Calculated properties

crystal; case; functional; remark; initial-state O 1s binding-energy shift (relative to its element's mean in the defect-free film) [eV]; initial-state O 1s binding-energy shift (relative to the same atom without the defect) [eV]
amorphous multicomponent oxide with In, Ga and Zn cations in a mole ratio of 1:1:2; "O atom (bonded to 1 In and 2 Zn; 3.90 Å from the defect) at interstitial H (charge +1; as a hydroxyl; nearest metals Ga at 2.5 Å, Zn at 2.6 Å, Ga at 2.7 Å, In at 2.7 Å and In at 2.8 Å)"; DFT (r2SCAN); "not checked against measurements; a learned potential made the glass; includes a lasting rearrangement of the glass; without the cell's charged background, about 0.2 eV higher per unit of positive charge; with the core hole its sign may differ"; -0.41; 0.08
amorphous multicomponent oxide with In, Ga and Zn cations in a mole ratio of 1:1:4; "O atom (bonded to 1 Ga and 2 Zn; 3.19 Å from the defect) at an O vacancy (charge 0; the missing O was bonded to 2 In and 2 Zn; nearest metals In at 1.5 Å, Zn at 1.8 Å, Zn at 2.2 Å, Ga at 3.0 Å and In at 3.1 Å)"; DFT (r2SCAN); "not checked against measurements; a learned potential made the glass; with the core hole its sign may differ"; -0.16; 0.07
amorphous indium zinc oxide with an atomic In:Zn ratio of 1:1; "O atom (bonded to 1 In and 4 Zn; 3.49 Å from the defect) at interstitial H (charge -1; as H on metal; nearest metals Zn at 1.6 Å, Zn at 1.7 Å, In at 3.3 Å, Zn at 3.5 Å and In at 3.6 Å)"; DFT (r2SCAN); "not checked against measurements; a learned potential made the glass; usually not the lowest form at this charge; without the cell's charged background, about 0.2 eV higher per unit of positive charge; with the core hole its sign may differ"; 0.00; 0.21
amorphous multicomponent oxide with In, Ga and Zn cations in a mole ratio of 2:3:1; "O atom (bonded to 2 In, 1 Ga and 1 Zn; 3.70 Å from the defect) at interstitial H (charge +1; as a hydroxyl; nearest metals Ga at 2.5 Å, In at 2.6 Å, In at 2.6 Å, In at 2.8 Å and Zn at 3.2 Å)"; DFT (r2SCAN); "not checked against measurements; a learned potential made the glass; includes a lasting rearrangement of the glass; without the cell's charged background, about 0.2 eV higher per unit of positive charge; with the core hole its sign may differ"; 0.35; -0.06
Ga₂O₃ with an amorphous structure; "O atom (bonded to 3 Ga; 3.11 Å from the defect) at interstitial H (charge -1; as a hydroxyl; nearest metals Ga at 2.5 Å, Ga at 2.5 Å, Ga at 2.8 Å, Ga at 2.9 Å and Ga at 3.1 Å)"; DFT (r2SCAN); "not checked against measurements; a learned potential made the glass; metals trap two of the electrons; without the cell's charged background, about 0.2 eV higher per unit of positive charge; with the core hole its sign may differ"; -0.55; -0.17
amorphous indium zinc oxide with an atomic In:Zn ratio of 1:3; "O atom (neighbours Zn at 1.81 Å (which has 3 O), Zn at 1.88 Å (4 O), Zn at 2.06 Å (4 O), Zn at 2.07 Å (4 O); 2.76 Å from the defect) at an O vacancy (charge +2; the missing O was bonded to 1 In and 3 Zn; nearest metals Zn at 2.4 Å, In at 2.4 Å, Zn at 2.5 Å, Zn at 2.7 Å and Zn at 2.9 Å)"; DFT (r2SCAN); "not checked against measurements; a learned potential made the glass; without the cell's charged background, about 0.2 eV higher per unit of positive charge; with the core hole its sign may differ"; 0.52; 0.73
amorphous indium gallium oxide with an atomic In:Ga ratio of 1:1; "O atom (bonded to 2 In and 2 Ga; 2.74 Å from the defect) at interstitial H (charge -1; as a hydroxyl; nearest metals Ga at 2.3 Å, Ga at 2.6 Å, In at 2.6 Å, Ga at 2.6 Å and In at 2.7 Å)"; DFT (r2SCAN); "not checked against measurements; a learned potential made the glass; metals trap two of the electrons, and in HSE06 such forms are almost never as stable as charge +1; includes a lasting rearrangement of the glass; without the cell's charged background, about 0.2 eV higher per unit of positive charge; with the core hole its sign may differ"; 0.01; 0.06
amorphous multicomponent oxide with In, Ga and Zn cations in a mole ratio of 2:1:1; "O atom (bonded to 4 In; 3.30 Å from the defect) at an O vacancy (charge +2; the missing O was bonded to 2 In and 1 Ga; nearest metals In at 2.0 Å, In at 2.3 Å, Ga at 2.5 Å, In at 3.1 Å and In at 3.4 Å)"; DFT (r2SCAN); "not checked against measurements; a learned potential made the glass; includes a lasting rearrangement of the glass; without the cell's charged background, about 0.2 eV higher per unit of positive charge; with the core hole its sign may differ"; 0.00; 0.16
amorphous In-Zn oxide (In:Zn = 1:5); "O atom (bonded to 4 Zn; 3.16 Å from the defect) at an O vacancy (charge 0; the missing O was bonded to 4 Zn; nearest metals Zn at 1.6 Å, Zn at 1.7 Å, Zn at 1.8 Å, Zn at 2.0 Å and Zn at 3.4 Å)"; DFT (r2SCAN); "not checked against measurements; a learned potential made the glass; with the core hole its sign may differ"; 0.44; 0.25
amorphous In-Ga-Zn oxide (In:Ga:Zn = 4:1:1); "O atom (bonded to 2 In and 1 Ga; to 1 In and 2 Ga without the defect; 3.31 Å from the defect) at interstitial H (charge -1; as a hydroxyl; nearest metals Ga at 2.5 Å, Ga at 2.5 Å, In at 2.6 Å, In at 2.7 Å and In at 2.8 Å)"; DFT (r2SCAN); "not checked against measurements; a learned potential made the glass; the structure isn't a minimum in HSE06; metals trap two of the electrons, and in HSE06 such forms are almost never as stable as charge +1; without the cell's charged background, about 0.2 eV higher per unit of positive charge; with the core hole its sign may differ"; 0.21; 0.28
amorphous multicomponent oxide with In, Ga and Zn cations in a mole ratio of 3:2:1; "O atom (bonded to 1 In, 1 Ga and 1 Zn; 3.21 Å from the defect) at interstitial H (charge +1; as a hydroxyl; nearest metals Ga at 2.5 Å, In at 2.7 Å, Zn at 2.8 Å, Ga at 3.1 Å and In at 3.1 Å)"; DFT (r2SCAN); "not checked against measurements; a learned potential made the glass; includes a lasting rearrangement of the glass; without the cell's charged background, about 0.2 eV higher per unit of positive charge; with the core hole its sign may differ"; 0.52; 0.04
amorphous gallium zinc oxide with an atomic Ga:Zn ratio of 1:2; "O atom (bonded to 1 Ga and 3 Zn; 2.86 Å from the defect) at an O vacancy holding one H (charge +1; as H on metal; the missing O was bonded to 1 Ga and 3 Zn; nearest metals Ga at 1.8 Å, Zn at 2.0 Å, Zn at 2.3 Å, Zn at 3.1 Å and Ga at 3.4 Å)"; DFT (r2SCAN); "not checked against measurements; a learned potential made the glass; includes a lasting rearrangement of the glass; without the cell's charged background, about 0.2 eV higher per unit of positive charge; with the core hole its sign may differ"; 0.83; 0.24
amorphous In-Ga oxide (In:Ga = 3:1); "O atom (bonded to 4 In; 3.55 Å from the defect) (the lower in shift of 2 such) at interstitial H (charge +1; as a hydroxyl; nearest metals In at 2.4 Å, In at 2.4 Å, In at 2.8 Å, In at 2.9 Å and In at 2.9 Å)"; DFT (r2SCAN); "not checked against measurements; a learned potential made the glass; without the cell's charged background, about 0.2 eV higher per unit of positive charge; with the core hole its sign may differ"; 0.21; -0.08
amorphous multicomponent oxide with In, Ga and Zn cations in a mole ratio of 4:2:3; "O atom (bonded to 3 In; to 3 In and 1 Zn without the defect; 2.54 Å from the defect) at an O vacancy with one H 2.2 Å away (charge -1; as H on metal; the missing O was bonded to 1 In, 1 Ga and 2 Zn; the metals nearest to the vacant site are Zn at 1.4 Å, Ga at 1.5 Å, Zn at 2.0 Å, In at 2.4 Å and Zn at 3.4 Å)"; DFT (r2SCAN); "not checked against measurements; a learned potential made the glass; it may ionize in a larger cell; metals trap two of the electrons, and in HSE06 such forms are almost never as stable as charge +1; without the cell's charged background, about 0.2 eV higher per unit of positive charge; with the core hole its sign may differ"; -0.20; -0.23
amorphous multicomponent oxide with In, Ga and Zn cations in a mole ratio of 5:1:6; "O atom (bonded to 2 In, 1 Ga and 1 Zn; 3.50 Å from the defect) at two interstitial H from a split H2 (charge 0; as one H on metal and a hydroxyl; the metals nearest to either H are Zn at 1.7 Å, Zn at 1.8 Å, In at 2.7 Å, Zn at 2.7 Å and Zn at 2.7 Å)"; DFT (r2SCAN); "not checked against measurements; a learned potential made the glass; with the core hole its sign may differ"; 0.12; 0.26
amorphous indium zinc oxide with an atomic In:Zn ratio of 1:2; "O atom (bonded to 1 In and 3 Zn; 3.27 Å from the defect) at an O vacancy (charge +2; the missing O was bonded to 2 In and 2 Zn; nearest metals In at 2.4 Å, Zn at 2.5 Å, Zn at 2.7 Å, In at 2.8 Å and Zn at 2.9 Å)"; DFT (r2SCAN); "not checked against measurements; a learned potential made the glass; includes a lasting rearrangement of the glass; without the cell's charged background, about 0.2 eV higher per unit of positive charge; with the core hole its sign may differ"; -0.01; -0.33
amorphous Ga-Zn oxide (Ga:Zn = 1:5); "O atom (bonded to 4 Zn; 2.89 Å from the defect) at an O vacancy holding one H (charge -1; as H on metal; the missing O was bonded to 4 Zn; nearest metals Zn at 1.9 Å, Zn at 2.0 Å, Zn at 2.1 Å, Zn at 2.2 Å and Zn at 3.4 Å)"; DFT (r2SCAN); "not checked against measurements; a learned potential made the glass; it may ionize in a larger cell; metals trap two of the electrons, and in HSE06 such forms are almost never as stable as charge +1; without the cell's charged background, about 0.2 eV higher per unit of positive charge; with the core hole its sign may differ"; -0.20; -0.12
amorphous Ga-Zn oxide (Ga:Zn = 1:1); "O atom (bonded to 2 Ga and 1 Zn; 2.01 Å from the defect) at interstitial H (charge +1; as a hydroxyl; nearest metals Zn at 2.4 Å, Zn at 2.5 Å, Zn at 2.5 Å, Ga at 3.0 Å and Zn at 3.0 Å)"; DFT (r2SCAN); "not checked against measurements; a learned potential made the glass; without the cell's charged background, about 0.2 eV higher per unit of positive charge; with the core hole its sign may differ"; -0.44; 0.36
amorphous multicomponent oxide with In, Ga and Zn cations in a mole ratio of 3:1:2; "O atom (bonded to 2 In, 1 Ga and 1 Zn; 3.67 Å from the defect) at an O vacancy (charge 0; the missing O was bonded to 2 In, 1 Ga and 1 Zn; nearest metals In at 1.7 Å, Ga at 1.8 Å, In at 2.7 Å, Zn at 2.7 Å and Ga at 3.6 Å)"; DFT (r2SCAN); "not checked against measurements; a learned potential made the glass; with the core hole its sign may differ"; -0.36; 0.08
amorphous indium gallium oxide with an atomic In:Ga ratio of 1:2; "O atom (bonded to 2 In and 2 Ga; 3.45 Å from the defect) at an O vacancy holding two H (charge 0; as two H on metals; the missing O was bonded to 3 Ga; nearest metals Ga at 1.9 Å, Ga at 2.3 Å, Ga at 2.7 Å, Ga at 3.0 Å and Ga at 3.3 Å)"; DFT (r2SCAN); "not checked against measurements; a learned potential made the glass; includes a lasting rearrangement of the glass; with the core hole its sign may differ"; -0.26; -0.06
amorphous indium gallium oxide with an atomic In:Ga ratio of 2:1; "O atom (bonded to 2 In and 1 Ga; 3.28 Å from the defect) at an O vacancy holding two H (charge 0; as two H on metals; the missing O was bonded to 2 In and 1 Ga; nearest metals Ga at 1.9 Å, In at 2.0 Å, In at 2.1 Å, In at 3.4 Å and In at 3.8 Å)"; DFT (r2SCAN); "not checked against measurements; a learned potential made the glass; the structure isn't a minimum in HSE06; includes a lasting rearrangement of the glass; with the core hole its sign may differ"; 0.04; 0.08
amorphous multicomponent oxide with In, Ga and Zn cations in a mole ratio of 2:1:3; "O atom (bonded to 2 In and 2 Zn; 2.84 Å from the defect) at interstitial H (charge +1; as a hydroxyl; nearest metals In at 2.5 Å, Zn at 2.6 Å, In at 2.6 Å, Zn at 2.7 Å and Zn at 2.8 Å)"; DFT (r2SCAN); "not checked against measurements; a learned potential made the glass; without the cell's charged background, about 0.2 eV higher per unit of positive charge; with the core hole its sign may differ"; 0.49; 0.33
amorphous multicomponent oxide with In, Ga and Zn cations in a mole ratio of 2:2:1; "O atom (bonded to 1 In and 2 Ga; 2.16 Å from the defect) at interstitial H (charge -1; as a hydroxyl; nearest metals In at 2.6 Å, Ga at 2.7 Å, In at 2.8 Å, Ga at 2.8 Å and In at 2.8 Å)"; DFT (r2SCAN); "not checked against measurements; a learned potential made the glass; metals trap two of the electrons, and in HSE06 such forms are almost never as stable as charge +1; includes a lasting rearrangement of the glass; without the cell's charged background, about 0.2 eV higher per unit of positive charge; with the core hole its sign may differ"; -0.05; 0.12
amorphous gallium zinc oxide with an atomic Ga:Zn ratio of 5:1; "O atom (bonded to 3 Ga; 2.48 Å from the defect) at interstitial H (charge -1; as H on metal; nearest metals Zn at 1.6 Å, Ga at 1.8 Å, Ga at 2.7 Å, Ga at 2.8 Å and Ga at 2.8 Å)"; DFT (r2SCAN); "not checked against measurements; a learned potential made the glass; usually not the lowest form at this charge; without the cell's charged background, about 0.2 eV higher per unit of positive charge; with the core hole its sign may differ"; 0.12; -0.43